We ran GGA-PBEsol on BaTiO3 [P21/m] (remark: doubtful) and found that its electron band mass is 2.42 m_e. Measurements on BaTiO3 (phase not stated) find an electron mass of 10 m_e (smallest effective mass, slightly oxygen-deficient).
When C6H4F8N2O6 [P-1] (at 2 GPa) is calculated with r2SCAN+D3(BJ) (remark: doubtful), the electron band mass is 6.59 m_e.